Computed values

crystal & symmetry & case & functional & remark & result \\
\hline
Ru(0001) (clean) vs. a-SiO$_{2}$ (4.1 OH nm⁻²) & - & initial uptake of RuO4 after the inhibitor C6H6 (100 Pa; a layer with a one-molecule gap in each cell wherever it stays), precursor at 10 Pa & transition-state theory on optB88-vdW//r2SCAN+rVV10 (no better than guessing on published processes) & r2SCAN+rVV10 missed its lab check on sticking probabilities; first steps on ideal surfaces, not a film's selectivity; one patch of a glass that a learned potential made; the limits are for a further step that takes 1 s or no time; the slab has a lower form; this approach missed its lab check on selectivity; uptake on Ru(0001) may be too high & lower estimate of log10 of the relative uptake rate, Ru(0001) vs. SiO$_{2}$, at T = 150 °C 10.1; upper end of the range of log10(rate on Ru(0001) / rate on SiO$_{2}$) for uptake at 150 °C 22.2 \\
SiF$_{3}$(ads) on Rh(211) & - & - & rev-vdW-DF2 & - & q$_{ads}$ (Bader) 0.09 e; change in work function due to adsorption of one adsorbate per 1.07 nm² 0.59 eV; harmonic ν$_{max}$ of the adsorbate 839 cm^-1 \\
one lead atom on free-standing monolayer 1H-WSe$_{2}$ with one tungsten vacancy & - & - & rev-vdW-DF2 on r2SCAN+rVV10 geometries & not checked against measurements; assumes that the spin changes freely; leaving the opening costs more & E$_{b}$ for penetration through the sheet, from the most stable site 1.38 eV \\
gas-phase reaction PH3 → PH2 + H & - & - & a collision-limit estimate on CCSD(T)//PBE0-D3(BJ) & not checked against measurements & log10 of an upper bound on the high-pressure rate constant in s⁻¹ at 200 °C -21.0; log10 of an upper bound on the high-pressure rate constant in s⁻¹ at 300 °C -14.4; log10 of an upper bound on the high-pressure rate constant in s⁻¹ at 400 °C -9.7 \\
gas-phase dissociation Ga(OEt)⁺ → Ga + OEt⁺ (rearranged) & - & - & ωB97M-V//ωB97X-D3(BJ) & not checked against measurements & E$_{diss}$ at 0 K 1.47 eV \\
a-Ta$_{2}$O$_{5}$ (4.7 OH/nm²) & - & inhibitor layer of aniline (bound by aniline + OH* → C6H6N* + H2O), 1.27 nm² cell & r2SCAN+rVV10 & this method missed its lab check on layers' densities and losses; one patch of a glass that a learned potential made; the full layer is unfavourable at 200 °C and 100 Pa; the slab has a lower form & reaction energy per molecule for raising the grafting density from 3.1 to 3.9 nm⁻² 0.34 eV \\
clean (110) surface of tungsten & - & dicarbonyl(methylcyclopentadienyl)(nitrosyl)molybdenum adsorbed on a full inhibitor layer of acetic acid (bound by AcOH → C2H3O2* + ½ H2; 7.4 per nm²), less one molecule per cell,, 1.48 nm² cell & r2SCAN+rVV10 & not checked against measurements & energy of molecular adsorption, with negative values meaning bound -0.49 eV \\
gas-phase dissociation Mg(vinyl)2 → Mg(vinyl) + C2H3 & - & - & CCSD(T)//ωB97X-D3(BJ) & not checked against measurements & BDE at 0 K 3.12 eV \\
tetragonal (P42/nmc) Hf0.5Zr0.5O2 with uncompensated vacancies on 3.12% of the O sites & - & clamped to the polar phase's (111) plane at -2% biaxial strain, in its own lowest orientation, one quasi-random Hf16Zr16O62 cell & r2SCAN+rVV10 & this method missed its lab check; the tetragonal cell is distorted, and is tetragonal only on average; linear only in small fields; functionals disagree widely; the atoms moved further after the cell was relaxed, which leaves some stress & orientationally averaged static dielectric constant, clamped cell 41.6; static permittivity normal to the film at fixed strain, with its fourfold axis at about 55° to the film's normal 52.7; lowest eigenvalue of the clamped static dielectric tensor 17.6; intermediate principal static dielectric constant (strain-clamped) 39.2; maximum principal static dielectric constant, strain-clamped 67.9 \\
amorphous In-Ga-Zn oxide (In:Ga:Zn = 5:1:6) & - & O atom (bonded to 3 In and 1 Zn; 3.32 Å from the defect) at interstitial H (charge -1; as H on metal; nearest metals In at 1.9 Å, Zn at 1.9 Å, Zn at 2.4 Å, In at 2.5 Å and Ga at 3.2 Å) & DFT-r2SCAN & not checked against measurements; a learned potential made the glass; usually not the lowest form at this charge; without the cell's charged background, about 0.2 eV higher per unit of positive charge; with the core hole its sign may differ & initial-state O 1s core-level binding energy shift relative to the O average in the defect-free film -0.27 eV; initial-state oxygen 1s core-electron binding energy minus that of the same atom without the defect -0.13 eV \\
lutetium-doped wurtzite AlN (16.7% of cation sites) & - & (0001) film at -3% biaxial strain, one quasi-random Al40Lu8N48 cell, uniform polarization reversal through the layered hexagonal structure & DFT (LDA) & the same calculation in r2SCAN+rVV10 missed its lab check; real films switch at far lower fields & theoretical intrinsic coercivity from the steepest slope of the polarization-reversal path, forward 45.2 MV/cm; theoretical intrinsic coercivity from the steepest slope of the polarization-reversal path, backward 44.8 MV/cm \\
reaction RuCl2(CO)3(g) + 3 N2O(g) → Ru(s) + 3 CO2(g) + Cl2(g) + 3 N2(g) & - & - & RPBE//rev-vdW-DF2 & this method missed its lab check, putting depositions too far uphill & reaction energy (electronic) -6.50 eV; thermodynamic driving force as ΔG of reaction at 200 °C, each gas at 1 bar -8.35 eV; thermodynamic driving force as ΔG of reaction at 300 °C, each gas at 1 bar -8.71 eV; thermodynamic driving force as ΔG of reaction at 400 °C, each gas at 1 bar -9.07 eV \\
rhodium silicide (RhSi) & Pnma & point defect B$_{\mathrm{i}}$, another low site, B next to 3 Rh and 4 Si, 1.66 Å from the nearest ideal Rh site & DFT-r2SCAN & - & closest B-Rh contact 1.94 Å; closest B-Si contact 2.18 Å \\
sapphire (alumina) & - & (Ge$_{\mathrm{Al}}$–V$_{\mathrm{O}}$) defect complex, charge 0, spin 1/2, about C1 symmetry, nucleus: Al with 5 O at 1.85 to 1.97 Å, 2.91 Å from the atom with the most spin & PBEsol on HSE06 geometries & - & net unpaired spin inside the atomic Voronoi polyhedron 0.187 electrons \\
gaseous C2F2 & - & name: difluoroacetylene & binary-encounter-Bethe (BEB) theory on Hartree-Fock orbitals with an ωB97M-V threshold & not checked against measurements & electron energy at which the ionization cross section peaks 100 eV \\
Al(CH$_{3}$)$_{2}$F(ads) on Mo(321) & - & - & RPBE//rev-vdW-DF2 & the same calculation in rev-vdW-DF2 missed its lab check & adsorbate binding energy (negative = attractive) -1.30 eV; formation energy relative to Al(s), CH$_{4}$(g), HF(g) and H$_{2}$(g) -1.26 eV \\